HSE run on Sr₂AlVO₆ (Fm-3m, no. 225) finished: calculated band gap = 2.60 eV
r²SCAN run on Au3Li (Fmmm) finished: calculated band gap = 0.00 eV
HSE run on Pd₅PtAg₂ (P2/m, no. 10) finished: calculated band gap = 0.00 eV
r²SCAN+D3(BJ) run on Hf₂SnSSe₅ (P3m1, no. 156), +2.4% uniaxial strain along [11-20] finished: calculated band gap = 0.63 eV